DFT results

Compound & Symmetry & Case & Functional & Remark & Result \\
\hline
Hg2BrI & I4mm & +1% biaxial strain in the (110) plane & PBE0@PBE & doubtful: the k-points may have missed a band edge, or a crossing of bands & calculated smallest direct gap 3.644 eV \\
monoclinic NiPt$_2$Co & Cm & - & r2SCAN+rVV10 & - & net moment 0.88 μB/atom \\
rhombohedral AlSb & R$\bar{3}$m & - & DFT (PBEsol) & - & density of states within about 0.2 eV of the Fermi level 0.527 states/eV per atom; mean Fermi velocity 13.40 10⁵ m/s \\
orthorhombic GaInPSb & Pmm2 & (100) in-plane biaxial strain of +2.4% & DFT (PBE) & - & longest distance from Sb to its first shell of neighbours 2.828 Å; strain normal to the (100) plane -1.349 % \\
tetragonal WGeSi & I4mm & (001) in-plane biaxial strain of -0.75% & DFT (PBE) & - & volume 14.4 Å³/atom \\
monoclinic NbHfVO$_6$ & Cm & - & PET-OMat-S (machine-learned potential) & without LO-TO splitting & top optical phonon 773 cm-1 \\
Zn2Sn3O8 & C2/m & at 3 GPa & DFT (PBEsol) & - & longest distance from Sn to its first shell of neighbours 2.117 Å; change in volume -2.332 % \\
B2 LiPd & - & - & MACE-MPA-0 (machine-learned potential) & - & longitudinal speed of sound in a polycrystal 3.839 km/s; transverse speed of sound in a polycrystal 2.111 km/s; elastic Debye temperature 294.4 K \\